Calculated properties

formula, space group, theory, remark, calculated smallest direct gap [eV]
CdSn2ZnO4, "P4mm, no. 99", PBE+D3, doubtful: the gap is so narrow that the bands may be crossed or inverted, 0.666
defect chalcopyrite CdAl2Te4, -, LDA (VWN), -, 1.731